Calculated properties

Calculations on a pair made of substitutional nitrogen on the oxygen site and substitutional zirconium on the hafnium site in monoclinic hafnium dioxide (charge 0, spin 1/2, on the O site with 3 Hf at a mean 2.08 Å, about C1 symmetry, nucleus: O with 3 Hf at 2.04 to 2.14 Å, 2.8 Å from the atom with the most spin) with HSE06 hybrid DFT (remark: this charge is never the stable one) yield a principal ¹⁷O hyperfine value (smallest in size) of -3.44 MHz, a principal ¹⁷O hyperfine value (middle in size) of -3.70 MHz, a principal ¹⁷O hyperfine value (largest in size) of -19.2 MHz and a core-polarization part of the isotropic ¹⁷O hyperfine coupling of 4.18 MHz.

With HSE06 hybrid DFT, we obtain for Mn on Al's site in alpha-Al2O3 (space group R-3c) (charge 0, spin 2, about C1 symmetry, nucleus: O with 3 Al at 1.83 to 1.95 Å and 1 Mn at 1.97 Å, 1.97 Å from the atom with the most spin) a principal ¹⁷O hyperfine value (smallest in size) of -8.77 MHz, a principal ¹⁷O hyperfine value (middle in size) of -9.37 MHz, a principal ¹⁷O hyperfine value (largest in size) of -13.2 MHz and a core-polarization part of the isotropic ¹⁷O hyperfine coupling of 1.89 MHz.